Relaxed structures from a DFT study of Ba on Hf's site in HfZrO4 (P21)

They can include metastable forms and reference structures, such as a clean host or a free molecule. Learned potentials proposed many of the starting structures, and made any amorphous part.

A periodic cell (BaHf15O64Zr16, charge +2), relaxed in HSE06:
96
Lattice="-0.0046 0 10.5321 10.0993 0 5.2652 -0.0023 10.1551 5.266" pbc="T T T"
O 2.225 0.792 2.148
Zr 1.242 2.502 2.564
Zr 3.883 0.026 2.879
O 2.88 3.281 3.377
O 0.173 6.29 3.844
O 0.131 1.288 3.908
O 5.224 1.281 3.898
O 0.176 3.82 4.08
O 7.88 0.752 4.511
O 2.872 5.76 4.581
O 2.864 0.742 4.686
Hf 3.863 2.546 5.138
Hf 1.114 0.047 5.426
Hf 1.143 5.145 5.438
O 7.21 3.248 5.97
O 2.15 3.286 5.971
O 2.194 8.017 6.098
O 9.76 1.06 6.532
O 4.838 1.215 6.499
O 4.832 6.298 6.494
O 4.833 3.77 6.686
O 7.154 0.714 7.213
O 7.206 5.748 7.196
O 2.035 0.762 7.312
O 2.077 5.65 7.292
Zr 6.244 2.54 7.656
Zr 1.133 2.665 7.704
Zr 6.186 7.583 7.721
Zr 1.305 7.534 7.817
Zr 8.912 4.993 8.025
Zr 3.849 5.039 8.079
Zr 8.784 0.05 8.251
O 7.912 3.215 8.603
O 7.827 8.345 8.559
O 2.817 3.298 8.707
O 2.889 8.352 8.717
O -0.003 1.412 8.953
O 5.215 6.337 9.134
O 0.179 6.344 9.184
O 3.93 0.974 9.28
O 5.328 1.265 9.28
O 0.153 3.849 9.317
O 5.252 3.848 9.311
O 0.203 8.893 9.286
O 5.264 8.875 9.305
O 2.833 5.827 9.85
O 7.914 5.794 9.784
O 7.805 0.781 9.899
Hf 8.86 7.594 10.214
Ba 1.691 0.129 10.33
Hf 3.93 7.572 10.345
Hf 8.894 2.594 10.391
Hf 3.961 2.75 10.464
Hf 1.17 5.025 10.718
Hf 6.256 5.097 10.727
Hf 6.27 10.14 10.677
O 2.191 3.215 11.266
O 7.2 3.289 11.261
O 7.316 8.354 11.257
O 2.391 8.554 11.449
O 9.856 1.306 11.703
O 9.773 9.747 11.737
O 4.785 1.289 11.766
O 4.871 6.325 11.772
O 9.891 6.61 11.777
O 4.982 8.773 11.814
O 9.853 3.926 11.919
O 4.881 3.842 11.978
O 7.238 5.812 12.448
O 7.15 0.703 12.475
O 2.168 5.798 12.454
Zr 3.676 9.812 12.874
Zr 6.22 2.534 13.034
Zr 1.089 7.581 13
Zr 6.273 7.597 13.017
Zr 8.9 0.003 13.281
Zr 3.858 5.093 13.37
Zr 8.913 5.145 13.36
O 7.882 3.326 13.895
O 7.964 8.329 13.887
O 2.765 8.33 13.993
O 5.237 6.332 14.405
O 0.066 8.797 14.402
O 5.215 8.867 14.489
O 5.221 3.805 14.605
O 7.881 5.826 15.093
Hf 8.88 2.519 15.538
Hf 3.895 7.548 15.638
Hf 8.925 7.594 15.631
Hf 6.214 5.063 15.966
Hf 6.165 10.079 16.044
O 7.192 8.301 16.487
O 9.893 6.285 17.018
O 9.913 8.861 17.11
O 9.902 3.644 17.197
O 4.792 8.871 17.198

A periodic cell (BaHf15O64Zr16, charge +1, net moment 1 μB), relaxed in HSE06 with forces of up to 0.20 eV/Å left:
96
Lattice="-0.0046 0 10.5321 10.0993 0 5.2652 -0.0023 10.1551 5.266" pbc="T T T"
O 2.207 0.792 2.391
Zr 1.087 2.637 2.552
O 2.846 3.324 3.362
O 0.126 1.312 3.905
O 5.245 1.28 3.876
O 0.207 6.35 3.876
O 0.142 3.843 4.071
O 2.816 0.76 4.511
O 7.918 0.752 4.55
O 2.896 5.767 4.57
Hf 3.874 2.591 5.085
Hf 6.275 0.001 5.42
Hf 1.058 0.067 5.431
Hf 1.178 5.107 5.451
O 2.163 3.26 5.952
O 7.214 3.255 5.965
O 2.292 8.015 6.093
O 4.795 1.209 6.436
O 4.869 6.301 6.473
O 9.806 1.411 6.615
O 4.844 3.773 6.667
O 7.165 0.731 7.189
O 2.054 0.789 7.225
O 7.219 5.784 7.176
O 2.096 5.649 7.269
Zr 6.26 2.551 7.657
Zr 1.142 2.654 7.711
Zr 1.182 7.624 7.723
Zr 6.256 7.587 7.732
Zr 8.951 0.03 8.001
Zr 3.845 5.068 8.056
Zr 8.903 5.124 8.081
Zr 4.006 10.106 8.106
O 7.89 3.302 8.588
O 7.871 8.352 8.603
O 2.838 3.297 8.681
O 2.878 8.328 8.689
O 0.027 1.425 8.968
O 5.225 6.357 9.116
O 5.197 1.26 9.241
O 0.189 6.375 9.163
O 0.165 3.865 9.334
O 5.259 3.855 9.304
O 0.2 8.929 9.319
O 5.265 8.885 9.303
O 3.797 0.917 9.361
O 7.808 0.784 9.776
O 7.912 5.857 9.82
O 2.873 5.791 9.865
Hf 3.9 7.572 10.327
Hf 8.855 2.561 10.355
Hf 3.933 2.766 10.445
Hf 8.971 7.676 10.373
Ba 1.537 0.118 10.543
Hf 1.142 5.102 10.71
Hf 6.259 5.121 10.704
O 7.185 3.282 11.238
O 2.15 3.194 11.262
O 7.297 8.384 11.25
O 2.393 8.599 11.433
O 4.755 1.273 11.746
O 9.818 1.297 11.704
O 4.875 6.334 11.749
O 9.902 6.359 11.752
O 4.97 8.787 11.819
O 9.864 3.839 11.925
O 4.867 3.843 11.964
O 9.914 8.866 11.97
O 7.239 5.805 12.45
O 2.169 5.854 12.44
O 7.146 0.716 12.451
Zr 3.668 9.821 12.898
Zr 6.235 2.558 13.014
Zr 1.084 7.636 13.01
Zr 6.293 7.611 13.008
Zr 8.892 0.028 13.307
Zr 3.843 5.107 13.344
Zr 8.926 5.112 13.34
O 7.878 3.318 13.884
O 7.946 8.351 13.876
O 2.763 8.359 14
O 5.254 6.329 14.379
O 0.083 8.86 14.426
O 5.232 8.875 14.483
O 5.223 3.814 14.584
O 7.902 5.84 15.088
Hf 8.939 2.536 15.622
Hf 3.933 7.551 15.621
Hf 8.921 7.643 15.596
Hf 6.234 5.071 15.943
Hf 6.215 10.101 15.975
O 7.226 8.341 16.49
O 9.901 6.407 17.022
O 9.915 8.918 17.129
O 9.911 3.906 17.212
O 4.864 8.859 17.189

A periodic cell (BaHf15O64Zr16), relaxed in HSE06 with forces of up to 0.22 eV/Å left:
96
Lattice="-0.0046 0 10.5321 10.0993 0 5.2652 -0.0023 10.1551 5.266" pbc="T T T"
O 2.254 0.863 2.161
Zr 1.14 2.569 2.51
Zr 3.869 0.021 2.863
O 2.857 3.309 3.376
O 0.162 1.286 3.883
O 5.232 1.286 3.874
O 0.199 6.326 3.872
O 0.148 3.819 4.075
O 7.897 0.752 4.543
O 2.889 5.764 4.58
O 2.891 0.732 4.699
Hf 3.863 2.551 5.11
Hf 1.114 0.065 5.418
Hf 1.166 5.091 5.445
O 2.159 3.251 5.97
O 7.213 3.262 5.973
O 2.276 8 6.09
O 4.844 1.231 6.49
O 4.858 6.313 6.482
O 9.788 1.396 6.592
O 4.846 3.779 6.684
O 7.18 0.719 7.186
O 7.213 5.79 7.19
O 2.026 0.76 7.315
O 2.087 5.642 7.272
Zr 6.258 2.539 7.658
Zr 1.134 2.648 7.718
Zr 1.163 7.622 7.714
Zr 6.215 7.616 7.738
Zr 8.958 0.027 7.995
Zr 3.832 5.061 8.063
Zr 8.903 5.095 8.074
O 7.894 3.288 8.591
O 7.838 8.36 8.608
O 2.841 3.285 8.684
O 2.832 8.363 8.701
O 5.213 6.357 9.116
O 5.224 1.26 9.249
O 0.172 6.375 9.159
O 0.169 3.863 9.335
O 5.253 3.854 9.321
O 0.199 8.924 9.322
O 5.241 8.884 9.304
O 3.825 0.918 9.373
O 7.82 0.776 9.778
O 7.908 5.846 9.823
O 2.859 5.812 9.856
Hf 3.897 7.588 10.323
Hf 8.868 2.549 10.351
Hf 8.95 7.658 10.365
Ba 1.533 0.102 10.46
Hf 3.941 2.763 10.465
Hf 1.141 5.104 10.715
Hf 6.256 5.122 10.713
Hf 6.256 10.153 10.672
O 7.2 3.292 11.241
O 7.28 8.372 11.246
O 2.172 3.266 11.251
O 2.379 8.563 11.454
O 4.823 1.315 11.745
O 9.852 1.295 11.685
O 4.868 6.344 11.75
O 9.892 6.347 11.747
O 4.958 8.794 11.817
O 9.859 3.834 11.933
O 4.874 3.857 11.977
O 9.898 8.852 11.959
O 7.176 0.731 12.444
O 7.232 5.811 12.457
O 2.166 5.851 12.45
Zr 3.665 9.827 12.902
Zr 6.226 2.558 13.023
Zr 1.079 7.626 13.005
Zr 6.281 7.617 13.01
Zr 8.889 0.017 13.289
Zr 8.917 5.108 13.345
Zr 3.837 5.1 13.364
O 7.875 3.327 13.89
O 7.943 8.342 13.875
O 2.765 8.354 14.004
O 10.083 1.431 14.218
O 5.246 6.334 14.387
O 0.053 8.825 14.408
O 5.232 8.879 14.483
O 5.224 3.814 14.6
O 7.893 5.84 15.097
Hf 8.928 2.534 15.624
Hf 3.927 7.563 15.632
Hf 8.914 7.65 15.601
Hf 6.226 5.074 15.959
Hf 6.206 10.115 15.994
O 7.211 8.346 16.498
O 9.894 6.4 17.021
O 9.91 8.91 17.125
O 9.918 3.889 17.206
O 4.827 8.896 17.194

A periodic cell (BaHf15O64Zr16, charge -2), relaxed in HSE06 with forces of up to 0.15 eV/Å left:
96
Lattice="-0.0046 0 10.5321 10.0993 0 5.2652 -0.0023 10.1551 5.266" pbc="T T T"
O 2.298 0.906 2.128
Zr 1.172 2.576 2.483
Zr 3.89 0.048 2.83
O 2.887 3.307 3.368
O 0.239 1.281 3.883
O 5.258 1.31 3.867
O 0.202 6.305 3.865
O 0.185 3.813 4.07
O 7.9 0.729 4.567
O 2.9 5.757 4.565
O 2.936 0.724 4.667
Hf 3.881 2.566 5.098
Hf 1.188 0.018 5.423
Hf 6.234 0.002 5.433
Hf 1.183 5.091 5.443
O 2.174 3.244 5.948
O 7.249 3.293 5.949
O 2.201 7.903 6.054
O 4.875 1.302 6.489
O 4.842 6.345 6.471
O 9.746 1.411 6.639
O 4.867 3.822 6.67
O 7.196 0.676 7.187
O 7.208 5.799 7.196
O 2.143 0.714 7.251
O 2.081 5.618 7.281
Zr 1.178 2.574 7.714
Zr 6.27 2.566 7.71
Zr 1.152 7.58 7.745
Zr 6.179 7.644 7.717
Zr 8.948 0.026 8.049
Zr 3.932 0.068 8.048
Zr 3.853 5.087 8.066
Zr 8.924 5.093 8.059
O 2.895 3.284 8.604
O 7.957 3.259 8.589
O 2.842 8.381 8.627
O 7.782 8.361 8.624
O 5.467 1.335 9.12
O 0.147 6.354 9.145
O 5.213 6.386 9.122
O 0.196 3.839 9.334
O 5.262 3.875 9.305
O 0.186 8.904 9.316
O 5.211 8.914 9.322
O 3.236 0.882 9.72
O 7.972 0.705 9.842
O 2.853 5.844 9.832
O 7.903 5.812 9.814
Hf 8.937 2.535 10.363
Hf 3.932 2.616 10.355
Hf 3.856 7.649 10.356
Hf 8.896 7.6 10.36
Hf 6.219 0.041 10.669
Hf 1.165 5.105 10.71
Hf 6.224 5.119 10.708
O 2.214 3.308 11.231
O 7.245 3.299 11.221
O 7.198 8.327 11.221
O 2.174 8.35 11.261
O 4.907 1.33 11.746
O 9.934 1.276 11.684
O 9.872 6.293 11.736
O 4.845 6.371 11.736
O 9.896 3.794 11.943
O 4.854 8.89 11.922
O 4.901 3.857 11.955
O 9.793 8.758 12.019
O 7.211 0.759 12.432
O 2.162 5.818 12.468
O 7.215 5.817 12.457
Zr 6.233 2.577 12.993
Zr 6.224 7.65 12.989
Zr 1.137 7.65 12.986
Zr 3.851 5.09 13.331
Zr 8.908 5.084 13.333
O 7.897 3.314 13.877
O 7.885 8.338 13.897
O 2.81 8.412 13.94
O 10.072 1.402 14.196
O 5.225 6.37 14.376
O 5.24 8.923 14.547
O 5.244 3.837 14.585
O 7.892 5.831 15.095
Hf 8.928 2.532 15.62
Hf 3.877 7.594 15.601
Hf 8.899 7.658 15.611
Ba 1.287 10.146 15.848
Hf 6.225 5.088 15.964
O 7.207 8.368 16.506
O 9.888 6.394 17.016
O 9.881 8.916 17.134
O 9.941 3.889 17.2
O 4.813 8.925 17.172
Zr 8.872 10.15 18.536
O 10.087 8.747 19.647

A periodic cell (BaHf15O64Zr16, charge -1, net moment 1 μB), relaxed in HSE06 with forces of up to 0.12 eV/Å left:
96
Lattice="-0.0046 0 10.5321 10.0993 0 5.2652 -0.0023 10.1551 5.266" pbc="T T T"
O 2.289 0.891 2.131
Zr 1.16 2.573 2.492
Zr 3.887 0.04 2.84
O 2.881 3.306 3.361
O 0.207 1.284 3.88
O 5.254 1.302 3.865
O 0.206 6.32 3.867
O 0.176 3.819 4.067
O 7.905 0.74 4.568
O 2.9 5.759 4.568
O 2.919 0.725 4.678
Hf 3.875 2.566 5.09
Hf 1.171 0.02 5.42
Hf 6.247 -0.001 5.411
Hf 1.176 5.098 5.441
O 2.173 3.245 5.954
O 7.233 3.281 5.963
O 2.213 7.929 6.042
O 4.867 1.281 6.466
O 4.843 6.338 6.472
O 9.756 1.405 6.621
O 4.864 3.809 6.673
O 7.166 0.691 7.204
O 7.21 5.801 7.191
O 2.132 0.706 7.313
O 2.083 5.616 7.282
Zr 1.166 2.603 7.71
Zr 6.267 2.562 7.693
Zr 1.156 7.599 7.727
Zr 6.19 7.636 7.723
Zr 8.947 0.032 8.032
Zr 3.848 5.069 8.061
Zr 8.922 5.102 8.06
O 2.901 3.232 8.636
O 7.935 3.273 8.588
O 2.846 8.367 8.63
O 7.799 8.367 8.62
O 5.294 1.286 9.119
O 5.211 6.37 9.112
O 0.163 6.371 9.152
O 0.201 3.853 9.323
O 5.271 3.86 9.314
O 0.187 8.921 9.309
O 5.215 8.9 9.323
O 7.898 0.748 9.812
O 3.443 0.772 9.801
O 2.866 5.807 9.84
O 7.91 5.831 9.812
Hf 3.856 7.622 10.343
Hf 8.917 2.545 10.36
Hf 3.946 2.697 10.421
Hf 8.916 7.626 10.354
Ba 1.356 0.036 10.535
Hf 6.201 0.018 10.689
Hf 1.153 5.113 10.71
Hf 6.243 5.131 10.705
O 2.193 3.28 11.227
O 7.233 3.306 11.228
O 7.223 8.343 11.229
O 2.195 8.372 11.27
O 9.931 1.287 11.682
O 9.878 6.321 11.742
O 4.858 6.371 11.737
O 4.917 1.356 11.759
O 9.886 3.813 11.933
O 4.872 8.866 11.899
O 4.887 3.87 11.952
O 9.84 8.812 11.98
O 7.212 0.754 12.434
O 2.162 5.817 12.46
O 7.222 5.812 12.457
Zr 6.238 2.578 13.003
Zr 6.25 7.634 12.995
Zr 1.132 7.651 12.982
Zr 3.912 10.127 13.191
Zr 8.882 0.007 13.271
Zr 3.847 5.102 13.342
Zr 8.918 5.098 13.337
O 7.901 3.323 13.886
O 7.917 8.336 13.88
O 2.821 8.398 13.926
O 10.078 1.42 14.203
O 5.234 6.358 14.379
O 0.015 8.778 14.386
O 5.262 8.897 14.521
O 5.243 3.831 14.583
O 7.897 5.836 15.096
Hf 8.931 2.544 15.619
Hf 3.894 7.59 15.602
Hf 8.904 7.661 15.609
Hf 6.226 5.09 15.961
O 7.204 8.371 16.5
O 9.888 6.4 17.02
O 9.882 8.92 17.129
O 9.934 3.89 17.195
O 4.817 8.925 17.179

A periodic cell (BaHf15O64Zr16, charge +4), relaxed in DD-RSH-CAM:
96
Lattice="-0.0046 0 10.5321 10.0993 0 5.2652 -0.0023 10.1551 5.266" pbc="T T T"
Zr 1.035 2.666 2.596
O 2.304 0.852 2.868
O 2.77 3.399 3.426
O 5.118 1.236 3.802
O 0.078 6.46 3.815
O 0.074 1.319 3.933
O 0.115 3.892 4.046
O 2.604 0.802 4.272
Hf 3.853 2.566 5.091
Hf 1.209 5.087 5.41
O 2.194 3.341 5.987
O 7.257 3.298 5.953
O 2.513 8.291 6.287
O 4.777 1.16 6.365
O 4.914 6.264 6.417
O 9.83 1.391 6.638
O 4.864 3.736 6.65
O 2.124 0.879 7.021
O 7.33 5.86 6.996
O 7.199 0.792 7.117
O 2.223 5.768 7.146
Zr 6.283 2.545 7.646
Zr 1.111 2.59 7.689
Zr 6.394 7.526 7.748
Zr 1.334 7.541 7.779
Zr 3.869 5.034 8.018
Zr 8.924 5.11 7.968
Zr 4.083 9.926 8.025
Zr 8.862 0.103 8.077
O 7.896 3.297 8.55
O 2.726 3.356 8.715
O 8.011 8.341 8.718
O 2.893 8.357 8.788
O 0.021 1.262 8.944
O 0.192 6.277 9.085
O 5.218 6.322 9.063
O 3.862 1.018 9.152
O 5.27 1.22 9.168
O 0.101 3.767 9.306
O 5.21 3.807 9.283
O 5.316 8.836 9.311
O 0.141 8.861 9.401
O 7.747 5.733 9.601
O 7.754 0.853 9.738
O 2.854 5.818 9.785
Hf 8.827 2.579 10.343
Hf 3.941 7.52 10.34
Hf 3.904 2.705 10.421
Ba 1.681 0.252 10.619
Hf 1.168 5.007 10.6
Hf 8.625 7.284 10.554
Hf 6.189 5.022 10.671
O 9.907 8.877 10.697
Hf 6.246 10.153 10.679
Hf 0.968 10.142 10.78
O 2.151 3.093 11.295
O 7.184 3.311 11.271
O 7.26 8.478 11.343
O 2.44 8.58 11.438
O 4.612 1.105 11.632
O 9.725 1.245 11.695
O 4.913 6.254 11.741
O 10.013 6.326 11.74
O 9.886 3.802 11.902
O 4.953 8.739 11.861
O 4.852 3.751 11.962
O 10.043 8.889 12.111
O 7.459 6.026 12.159
O 0.01 8.925 12.225
O 2.228 5.786 12.326
O 7.082 0.757 12.402
Zr 3.616 9.798 12.85
Zr 6.222 2.521 13.05
Zr 1.246 7.427 12.978
Zr 6.285 7.599 13.033
Zr 8.74 0.03 13.258
Zr 3.858 5.043 13.331
Zr 8.936 5.065 13.291
O 7.802 3.388 13.874
O 7.861 8.458 13.926
O 2.582 8.525 14.082
O 5.226 6.272 14.331
O 5.161 8.816 14.536
O 5.171 3.772 14.589
O 7.812 5.925 14.897
O 7.774 0.854 14.967
O 2.765 5.95 14.953
Hf 8.918 2.459 15.621
Hf 3.913 7.54 15.644
Hf 8.888 7.55 15.561
Hf 6.238 5.039 15.884
Hf 6.211 10.056 15.923
O 7.449 8.481 16.609
O 9.986 6.378 16.909
O 9.943 3.893 17.187
O 5.076 8.759 17.227

A periodic cell (BaHf15O64Zr16, charge +3, net moment 1 μB), relaxed in DD-RSH-CAM:
96
Lattice="-0.0046 0 10.5321 10.0993 0 5.2652 -0.0023 10.1551 5.266" pbc="T T T"
O 2.242 0.831 2.432
Zr 1.083 2.61 2.563
O 2.797 3.369 3.406
O 5.163 1.263 3.822
O 0.084 6.459 3.811
O 0.112 1.309 3.92
O 0.131 3.876 4.043
O 2.773 0.742 4.528
Hf 3.845 2.549 5.091
Hf 6.243 0.003 5.414
Hf 1.2 5.075 5.412
Hf 1.042 0.011 5.482
O 2.175 3.302 5.981
O 7.252 3.305 5.954
O 2.41 8.18 6.203
O 4.8 1.185 6.408
O 4.91 6.293 6.436
O 9.798 1.383 6.615
O 4.863 3.758 6.656
O 7.307 5.864 7.038
O 7.195 0.779 7.131
O 2.081 0.826 7.17
O 2.193 5.719 7.179
Zr 6.275 2.543 7.64
Zr 1.108 2.594 7.694
Zr 6.332 7.573 7.737
Zr 1.317 7.542 7.762
Zr 3.865 5.038 8.03
Zr 8.922 5.089 7.967
Zr 8.877 0.107 8.078
Zr 3.986 10.051 8.086
O 7.906 3.271 8.543
O 2.748 3.344 8.702
O 7.993 8.336 8.703
O 2.888 8.339 8.751
O 0.183 6.292 9.09
O 5.232 6.331 9.078
O 3.893 1.018 9.187
O 5.299 1.225 9.182
O 0.111 3.775 9.303
O 5.216 3.815 9.287
O 5.293 8.858 9.314
O 0.149 8.875 9.404
O 7.779 5.688 9.632
O 7.78 0.83 9.755
O 2.864 5.815 9.801
Hf 8.847 2.575 10.341
Hf 3.941 7.541 10.331
Hf 3.915 2.722 10.43
Hf 8.619 7.278 10.546
Ba 1.665 0.219 10.552
Hf 1.168 5.009 10.609
Hf 6.188 5.033 10.68
O 9.87 8.887 10.672
O 2.159 3.142 11.261
O 7.189 3.307 11.259
O 7.241 8.46 11.327
O 2.437 8.563 11.441
O 4.703 1.191 11.664
O 9.77 1.255 11.682
O 4.907 6.278 11.749
O 9.998 6.318 11.736
O 9.876 3.808 11.905
O 4.95 8.754 11.856
O 4.862 3.787 11.962
O 10.006 8.88 12.088
O 7.444 6.022 12.179
O 2.218 5.784 12.345
O 7.121 0.764 12.404
Zr 3.63 9.798 12.875
Zr 6.221 2.533 13.036
Zr 1.23 7.432 12.953
Zr 6.28 7.613 13.032
Zr 8.751 0.03 13.256
Zr 3.861 5.05 13.347
Zr 8.934 5.073 13.301
O 7.811 3.39 13.868
O 7.878 8.442 13.916
O 2.609 8.475 14.064
O 10.089 1.285 14.209
O 5.231 6.29 14.342
O 5.162 8.835 14.528
O 5.182 3.788 14.587
O 7.822 5.92 14.928
O 7.778 0.843 14.979
O 2.797 5.894 14.991
Hf 8.912 2.463 15.62
Hf 3.911 7.543 15.644
Hf 8.893 7.574 15.572
Hf 6.236 5.052 15.903
Hf 6.198 10.079 15.948
O 7.388 8.459 16.593
O 9.974 6.367 16.909
O 9.952 3.878 17.184
O 4.983 8.821 17.231
O 10.085 8.913 17.454

A periodic cell (BaHf15O64Zr16, charge +2), relaxed in DD-RSH-CAM with forces of up to 0.24 eV/Å left:
96
Lattice="-0.0046 0 10.5321 10.0993 0 5.2652 -0.0023 10.1551 5.266" pbc="T T T"
O 2.26 0.832 2.119
Zr 1.242 2.501 2.57
Zr 3.879 0.017 2.876
O 2.857 3.306 3.397
O 0.157 6.274 3.821
O 0.125 1.28 3.897
O 5.211 1.275 3.88
O 0.158 3.811 4.092
O 7.866 0.765 4.503
O 2.852 5.783 4.565
O 2.843 0.766 4.664
Hf 3.859 2.536 5.141
Hf 1.119 0.035 5.422
Hf 1.144 5.131 5.43
O 2.163 3.299 5.988
O 7.226 3.265 5.987
O 2.224 8.042 6.13
O 9.767 1.081 6.536
O 4.848 1.2 6.481
O 4.844 6.289 6.477
O 4.847 3.756 6.704
O 7.169 0.728 7.202
O 7.221 5.768 7.179
O 2.05 0.771 7.303
O 2.1 5.655 7.276
Zr 6.253 2.527 7.657
Zr 1.138 2.652 7.707
Zr 6.192 7.573 7.723
Zr 1.329 7.499 7.827
Zr 8.906 4.982 8.016
Zr 3.85 5.022 8.081
Zr 8.783 0.042 8.248
O 7.893 3.234 8.614
O 7.802 8.369 8.58
O 2.801 3.31 8.725
O 2.87 8.38 8.736
O 5.194 6.333 9.114
O 0.154 6.33 9.164
O 3.932 0.981 9.271
O 5.327 1.252 9.27
O 0.142 3.84 9.329
O 5.233 3.841 9.334
O 0.187 8.883 9.293
O 5.247 8.871 9.322
O 7.893 5.804 9.764
O 2.803 5.86 9.823
O 7.793 0.798 9.879
Hf 8.85 7.574 10.21
Ba 1.676 0.12 10.321
Hf 8.889 2.581 10.395
Hf 3.927 7.569 10.351
Hf 3.956 2.739 10.481
Hf 1.173 5.02 10.714
Hf 6.26 5.084 10.724
Hf 6.277 10.123 10.675
O 2.209 3.249 11.289
O 7.216 3.303 11.279
O 7.33 8.361 11.268
O 2.406 8.569 11.455
O 9.869 1.296 11.69
O 9.923 6.605 11.749
O 9.777 9.777 11.746
O 4.808 1.281 11.756
O 4.886 6.311 11.754
O 4.993 8.762 11.836
O 9.869 3.918 11.936
O 4.888 3.827 11.993
O 2.185 5.822 12.439
O 7.257 5.827 12.432
O 7.173 0.723 12.462
Zr 3.676 9.805 12.878
Zr 6.225 2.519 13.04
Zr 1.091 7.573 13.004
Zr 6.278 7.582 13.025
Zr 3.847 5.085 13.368
Zr 8.905 5.127 13.36
O 7.866 3.34 13.913
O 7.937 8.351 13.904
O 2.755 8.343 13.998
O 10.081 1.407 14.203
O 5.221 6.321 14.385
O 0.051 8.778 14.405
O 5.203 8.854 14.512
O 5.207 3.797 14.618
O 7.86 5.844 15.074
Hf 8.876 2.512 15.539
Hf 3.889 7.539 15.639
Hf 8.922 7.59 15.63
Hf 6.216 5.054 15.961
Hf 6.17 10.072 16.041
O 7.217 8.322 16.509
O 9.904 6.281 17.003
O 9.926 8.854 17.118
O 9.913 3.644 17.211
O 4.817 8.866 17.215
Zr 8.894 10.145 18.545

A periodic cell (BaHf15O64Zr16, charge +1, net moment 1 μB), relaxed in DD-RSH-CAM with forces of up to 0.32 eV/Å left:
96
Lattice="-0.0046 0 10.5321 10.0993 0 5.2652 -0.0023 10.1551 5.266" pbc="T T T"
O 2.224 0.817 2.369
Zr 1.077 2.641 2.558
O 2.818 3.347 3.381
O 0.117 1.301 3.886
O 5.239 1.27 3.862
O 0.191 6.334 3.854
O 0.125 3.828 4.084
O 2.807 0.776 4.492
O 7.903 0.767 4.532
O 2.875 5.793 4.554
Hf 3.866 2.571 5.089
Hf 1.078 0.056 5.421
Hf 1.182 5.093 5.447
O 2.178 3.275 5.971
O 7.231 3.272 5.981
O 2.319 8.047 6.12
O 4.815 1.2 6.425
O 4.883 6.293 6.453
O 9.81 1.412 6.606
O 4.857 3.762 6.685
O 7.184 0.748 7.174
O 2.073 0.802 7.213
O 7.237 5.804 7.158
O 2.116 5.669 7.252
Zr 6.269 2.542 7.657
Zr 1.146 2.64 7.713
Zr 1.191 7.611 7.723
Zr 6.261 7.575 7.734
Zr 8.948 0.02 7.997
Zr 3.84 5.055 8.055
Zr 8.895 5.113 8.076
Zr 4.007 10.09 8.118
O 7.872 3.322 8.601
O 7.844 8.379 8.617
O 2.819 3.311 8.697
O 2.861 8.35 8.706
O 0.011 1.417 8.949
O 0.171 6.365 9.141
O 5.205 6.354 9.094
O 5.198 1.25 9.231
O 3.801 0.929 9.346
O 5.24 3.851 9.327
O 0.189 8.921 9.327
O 5.248 8.881 9.323
O 0.148 3.856 9.35
O 7.791 0.803 9.763
O 2.852 5.811 9.848
O 7.892 5.88 9.801
Hf 3.896 7.562 10.334
Hf 8.847 2.542 10.359
Hf 8.962 7.663 10.374
Ba 1.524 0.109 10.531
Hf 3.93 2.755 10.456
Hf 1.146 5.093 10.706
Hf 6.263 5.112 10.702
Hf 6.281 10.143 10.687
O 2.162 3.214 11.28
O 7.201 3.302 11.255
O 7.311 8.399 11.267
O 2.409 8.609 11.441
O 4.768 1.262 11.737
O 9.837 1.288 11.686
O 4.89 6.322 11.731
O 9.921 6.349 11.731
O 4.981 8.777 11.841
O 9.881 3.83 11.945
O 4.873 3.829 11.98
O 9.923 8.855 11.987
O 7.17 0.743 12.435
O 7.26 5.827 12.432
O 2.186 5.873 12.428
Zr 3.668 9.815 12.899
Zr 6.24 2.547 13.019
Zr 1.087 7.625 13.014
Zr 6.297 7.599 13.017
Zr 8.889 0.012 13.296
Zr 3.832 5.095 13.346
Zr 8.922 5.102 13.335
O 7.857 3.341 13.898
O 7.925 8.376 13.891
O 2.75 8.379 14.008
O 5.238 6.318 14.357
O 0.066 8.842 14.433
O 5.221 8.862 14.509
O 5.204 3.803 14.599
O 7.882 5.861 15.069
Hf 8.929 2.521 15.617
Hf 3.927 7.541 15.623
Hf 8.92 7.637 15.597
Hf 6.236 5.06 15.936
Hf 6.217 10.094 15.975
O 7.252 8.364 16.51
O 9.918 6.406 17.003
O 9.938 8.913 17.141
O 9.925 3.91 17.234
O 4.89 8.853 17.213
